Within r²SCAN, the Hf<sub>4</sub>GaN<sub>2</sub> (0001) surface in P6<sub>3</sub>/mmc, No. 194 is found to have a surface formation energy of 2.08 J m⁻².
Within r²SCAN+rVV10, the SbAsTeSe<sub>2</sub> (11-20) surface in R3m, No. 160 is found to have a surface formation energy of 0.48 J m⁻².